formula & space group & case & theory & remark & result \\
\hline
GaN & - & Te dopant on a Ga site (TeGa), 1 out of 18 & PBEsol & - & cell spin magnetic moment 0.926 μB; maximum spin magnetic moment on a single atom 0.145 μB \\
Ni₂AuCu & I-4m2, no. 119 & (100) surface plane, film thickness 3.7 Å & PBEsol & - & DOS near EF (about ±0.2 eV) 1.345 states/eV per atom; spin polarization near EF -62.68 %; maximum spin magnetic moment on a single atom 0.518 μB \\
ordered ReS₁.₅Se₀.₅ & P-1, no. 2 & - & MACE-MPA-0+D3(BJ) (machine-learned potential) & without LO-TO splitting & highest phonon wavenumber at q = 0 (without LO–TO splitting) 411 cm-1 \\
BeP2 & P21/c & (001) surface, 6.9 Å film & HSEsol & - & EA 3.68 eV \\
CuCo₂Ge₂ & P2/c, no. 13 & Ni dopant on a Co site (NiCo) (11-fold site), 1 out of 12 & PBEsol & doubtful: it relaxed to a cell whose proportions differ from the given one's by over 8% & substitutional energy -0.12 eV \\
Sr5AgZn4 & P4/mmm & (101) surface, 7.5 Å film & optPBE-vdW & doubtful: it includes the strain energy of another functional's geometry & surface energy 0.72 J/m2 \\
CaZn2Si2 & I4/mmm & (100) surface, 8.3 Å film & HSE06 & - & E_vac − EF 3.57 eV \\
Sr₂CuSi & R3m, no. 160 & - & PBEsol & - & compression modulus 27 GPa \\
MgZrNi₂ & - & (010) surface slab, slab thickness of about 10 Å, indexed in the ordered cell, Mg atoms nearest the surface replaced with Zn & HSE06 & - & DOS near EF (about ±0.2 eV) 0.564 states/eV per atom \\
PdGeS & Pca2₁, no. 29 & neutral vacancy on the S sublattice (VS), vs. pure elements, 24 atoms/cell & LDA & doubtful: it includes the strain energy of another functional's geometry & defect formation enthalpy ΔHf 2.67 eV \\
Mg2Mo3O8 & P63mc & Si substituting for O (next to 2 Mg and 2 Mo), 1 in 16 & r²SCAN-L & doubtful: the cells may differ in a second way, such as a distortion that only some of them made, so their differences needn't come from the stated change & DOS near EF (about ±0.4 eV) 0.211 states/eV per atom \\
ordered CdS₀.₆Te₀.₄ & R3m, no. 160 & (11-20) surface plane, film thickness 8.6 Å & r²SCAN & - & surface energy 0.28 J/m2 \\
LiCrSe₂ & P-3m1, no. 164 & (10-10) surface plane, film thickness 9.5 Å & r²SCAN+rVV10 & - & EA 5.25 eV \\
Sc₄Ru₂GaSn & R-3m, no. 166 & Al dopant on a Ga site (AlGa), 1 out of 4 & rev-vdW-DF2 & doubtful: it includes the strain energy of another functional's geometry & substitutional energy 0.26 eV \\
Hf₄Fe₄Ir₂Rh₂Al₃In & Fmm2, no. 42 & - & TPSS & - & calculated VBM–CBM gap 0.00 eV \\
FeIr₂Pd & R3m, no. 160 & (11-20) surface plane, film thickness 8.1 Å & HSE06 & - & total magnetic moment per atom 0.81 Bohr magnetons per atom \\
HfTa₂Nb₃N₆ & P-6m2, no. 187 & Zr dopant on a Ta site (ZrTa), 1 out of 8 & HSE06 & - & DOS near EF (about ±0.4 eV) 0.156 states/eV per atom \\
CrRh₃ & P-6m2, no. 187 & (11-20) surface plane, film thickness 4.0 Å & HSE03 & - & E_vac − EF 4.13 eV \\
SrAuF₄ & I4/mcm, no. 140 & O dopant on a F site (OF), 1 out of 16 & PBEsol & - & DOS near EF (about ±0.4 eV) 0.354 states/eV per atom \\
ScSnF5 & C2/c & neutral Sc interstitial, 28-atom cell & HISS & - & calculated largest energy gap near the Fermi level 2.367 eV; calculated ε(lowest unoccupied) − ε(highest occupied) 1.384 eV; cell spin magnetic moment 1 μB; maximum spin magnetic moment on a single atom 0.162 μB \\
TiTaMo3 & Fmm2 & - & HSE06 & doubtful: it includes the strain energy of another functional's geometry & formation energy -0.05 eV per atom \\
Ti₃SiO₈ & P3m1, no. 156 & - & BEEF-vdW & - & harmonic average of the effective mass of holes over crystal directions 1.831 m_e \\
Ba₂Ti₂O₅ & P4/mmm, no. 123 & neutral vacancy on the Ti sublattice (VTi), vs. pure elements, 36 atoms/cell & PBEsol & - & defect formation enthalpy ΔHf 3.25 eV \\
In₄AlP₂Sb₃ & C2, no. 5 & (100) surface plane, film thickness 19.5 Å & PBEsol & - & surface energy 0.68 J/m2 \\
NbGa & I4₁/amd, no. 141 & (001) surface plane, film thickness 9.8 Å & PET-OMat-S (machine-learned potential) & - & surface energy 1.93 J/m2 \\
La3Au3Al5Ga & Cm & - & r²SCAN & - & V/N 22.6 Å3/atom \\
Sr₂Sn₂Se₃S & Cm, no. 8 & - & r²SCAN & - & V/N 29.2 Å3/atom \\
Sc3Ir2NiSn3 & P31m & - & HSE06 & - & DOS near EF (about ±0.4 eV) 0.192 states/eV per atom \\
Cr₂Rh & Fd-3m, no. 227 & Mn dopant on a Cr site (MnCr), 1 out of 16 & r²SCAN & - & a-axis length 6.620 Å; average distance from the dopant site to its 6 nearest neighbors 2.332 Å; relative change in volume per atom -0.290 % \\
Ti₂C & I4₁/amd, no. 141 & Zn dopant on a Ti site (ZnTi), 1 out of 16 & r²SCAN & - & substitutional energy 2.44 eV \\
NpAs₂ & P4/nmm, no. 129 & neutral vacancy on the Np sublattice (VNp), 24-atom host supercell & HISS & - & DOS near EF (about ±0.4 eV) 0.389 states/eV per atom; spin polarization near EF 3.30 %; maximum spin magnetic moment on a single atom 2.931 μB \\
Ni₃Cu₇ & C2/m, no. 12 & (100) surface plane, film thickness 12.4 Å & HSE06 & - & DOS near EF (about ±0.2 eV) 0.276 states/eV per atom \\